Simulation summary

compound & system & functional & remark & min. E$_{seg}$, E(most stable segregation site) − E(most stable site in bulk W) [eV] \\
\hline
H-decorated Σ5 (310)[001] symmetric tilt grain boundary in bcc W & 1.26 solute atoms per nm² & RPBE & the same calculation in r2SCAN missed its lab check & -1.00 \\